With DFT-r2SCAN, we obtain for an O atom (bonded to 2 In and 2 Zn; 2.57 Å from the defect) at interstitial H (charge +1; as a hydroxyl; nearest metals Ga at 2.3 Å, Zn at 2.5 Å, In at 2.6 Å, Ga at 2.8 Å and Zn at 3.4 Å) in amorphous InGaZnO4 of low density (5.24 g/cm³) (remark: such values missed their lab check; a learned potential made the glass; includes a lasting rearrangement of the glass) an electric quadrupole coupling constant C_Q of the O-17 nucleus of -2.45 MHz and a quadrupolar asymmetry of 0.68.